YSc2Pd3 [P4/mmm]
functional: HSEsol
theoretical band gap: 0.00 eV

RuSnPb [Ima2]
functional: r2SCAN
theoretical band gap: 0.00 eV

MgBeSn2As4 [I-4]
functional: PBEsol+SOC
theoretical band gap: 0.37 eV

HfSn2GeO8(010) surface [Cmmm], 10.0 Å slab
functional: HSE06
theoretical band gap: 3.10 eV

AgGa2AsS2 [F222]
functional: HSE06
theoretical band gap: 1.20 eV

WCoPt2(100) surface [I4/mmm], 7.5 Å slab
functional: r2SCAN
theoretical band gap: 0.00 eV

ilmenite-type zinc metagermanate(10-11) surface, 16.5 Å slab
functional: r²SCAN+D3(BJ)
theoretical band gap: 2.48 eV

NbW4S10 [Cm], sheet, 1-layer slab
functional: HSE12s
theoretical band gap: 0.00 eV

ordered NaCl0.8Br0.2(110) surface [C2/m], 15.1 Å slab
functional: HISS
theoretical band gap: 6.19 eV

PdAu4Ag3, (100) film, t_film ≈ 10 Å, surface ∥ parent {110}_tet, Cd replacing the outermost Ag
functional: HSE06
theoretical band gap: 0.00 eV

WMo2Ru5 [Fmm2]
functional: HSE06
theoretical band gap: 0.00 eV

ordered AlP0.4Sb0.6(100) surface [Imm2], 4.2 Å slab
functional: r2SCAN
theoretical band gap: 2.04 eV